1. CuAu-ordered Al0.5Ga0.5N [P-4m2]: SevenNet-0+D3(BJ) (machine-learned potential) alloy formation enthalpy from the F-43m parent compounds AlN and GaN -11.36 meV per atom
2. ordered Al0.125Ga0.875N [F-43m]: SevenNet-l3i5 (machine-learned potential) alloy formation enthalpy from the F-43m parent compounds AlN and GaN -1.882 meV per atom